Calculated properties

Formula & Symmetry & System & Method & Result \\
\hline
Li$_{2}$AgSb & Cmcm, #63 & (100) surface, 8.1 Å film & PBE & electron affinity 2.99 eV \\
Y2H6P3F3 & P321 & neutral P interstitial, 42-atom cell & PBEsol & net spin moment of the cell 1 μB; largest spin moment on one atom 0.181 μB \\